r²SCAN run on lutetium sesquiselenide [R3̄], same cell size and shape as Sc₂Se₃ finished: nearest-neighbor distance averaged over all atoms = 2.695 Å, average distance from the Lu site to its 6 nearest neighbors = 2.740 Å
r²SCAN run on Hf3InP [Cmcm], +2.4% uniaxial strain along [010], other dimensions held finished: DOS near EF (about ±0.2 eV) = 0.648 states/eV per atom
B3LYP run on Sc1 Se4 Tl2 Y1 [P2/m] finished: calculated direct gap Eg,dir = 2.064 eV
SevenNet-0 (machine-learned potential) run on In3 La2 Pd4 Si1 [P4̄m2] finished: heat of formation = -0.69 eV per atom
GGA-PBEsol run on Al6 Fe1 Ga2 [P6̄2m] finished: incompressibility = 91 GPa
GGA-PBEsol run on La3NbO7 [Pnma] finished: θD from the mean sound velocity = 415.1 K
r²SCAN run on N5 W2 Zr3 [P6̄m2], same cell size and shape as W₂Mo₃N₅ finished: nearest-neighbor distance averaged over all atoms = 2.144 Å, average distance from the Zr site to its 6 nearest neighbors = 2.256 Å
GGA-PBEsol run on Sc3SbO3 [C2/m] finished: DOS near EF (about ±0.4 eV) = 0.238 states/eV per atom